cotunnite-type CaH2 (Pnma), neutral H vacancy (4-fold site), 24-atom cell by PBEsol (remark: doubtful) → total spin magnetic moment of the cell 1 μB, maximum spin magnetic moment on a single atom 0.068 μB
S (sulfur) (P3$_2$21), $\mathrm{Sb_{S}}$, 1-in-27 replacement by r²SCAN → total spin magnetic moment of the cell 1 μB, maximum spin magnetic moment on a single atom 0.338 μB
InAl5N6 (P31m), Zn substituting for Al (site 1 of 2), 1 in 15 by PBE → total spin magnetic moment of the cell 0.951 μB, maximum spin magnetic moment on a single atom 0.179 μB
monoclinic zinc tungstate, $\mathrm{P_{O}}$ (2-fold site), 1-in-16 replacement by PBEsol → total spin magnetic moment of the cell 1 μB, maximum spin magnetic moment on a single atom 0.268 μB